Simulation summary

compound; symmetry; method; result
NiIr7; #187; r²SCAN+rVV10; "largest principal plasma frequency 8.28 eV; range of the plasma energy ħω_p over all directions (highest minus lowest) 2.94 eV"
LaCu4PO; P-3; r²SCAN+rVV10; "largest principal plasma frequency 2.78 eV; range of the plasma energy ħω_p over all directions (highest minus lowest) 1.71 eV"
Ga2Ti7O6; #12; r²SCAN+rVV10; "largest principal plasma frequency 2.51 eV; range of the plasma energy ħω_p over all directions (highest minus lowest) 1.45 eV"
Ca2Cu2Cl; P63/mmc; r²SCAN+rVV10; "largest principal plasma frequency 5.11 eV; range of the plasma energy ħω_p over all directions (highest minus lowest) 4.37 eV"
LaCl; #166; r²SCAN+rVV10; "largest principal plasma frequency 1.22 eV; intermediate plasma frequency ωp normalized to the smallest ωp 4.1"
ErCoSi2; #141; r²SCAN+rVV10; "largest principal plasma frequency 5.33 eV; range of the plasma energy ħω_p over all directions (highest minus lowest) 3.20 eV"
Nb4NiB; #124; r²SCAN+rVV10; "largest principal plasma frequency 3.18 eV; range of the plasma energy ħω_p over all directions (highest minus lowest) 1.04 eV"
PtTe; #166; r²SCAN+rVV10; "largest principal plasma frequency 6.71 eV; average in-plane plasma frequency 6.71 eV"
Nb3Te4; #176; r²SCAN+rVV10; "largest principal plasma frequency 2.70 eV; range of the plasma energy ħω_p over all directions (highest minus lowest) 2.19 eV"
Rb2Au3Zn3; #156; r²SCAN+rVV10; "largest principal plasma frequency 5.76 eV; range of the plasma energy ħω_p over all directions (highest minus lowest) 4.07 eV"
Ni6HgIn5; #25; r²SCAN+rVV10; "largest principal plasma frequency 7.19 eV; range of the plasma energy ħω_p over all directions (highest minus lowest) 4.75 eV"
MgRhH; #123; r²SCAN+rVV10; "largest principal plasma frequency 7.39 eV; range of the plasma energy ħω_p over all directions (highest minus lowest) 2.33 eV"
Ba2AcAu3Si3; #38; r²SCAN+rVV10; "largest principal plasma frequency 3.97 eV; range of the plasma energy ħω_p over all directions (highest minus lowest) 1.61 eV"
Sr2InGe; #38; r²SCAN+rVV10; "largest principal plasma frequency 3.54 eV; range of the plasma energy ħω_p over all directions (highest minus lowest) 2.75 eV"
Ti3Mo3Al2; #155; r²SCAN+rVV10; largest principal plasma frequency 2.84 eV
Ni2SbTe2; #164; r²SCAN+rVV10; "largest principal plasma frequency 5.19 eV; range of the plasma energy ħω_p over all directions (highest minus lowest) 2.92 eV"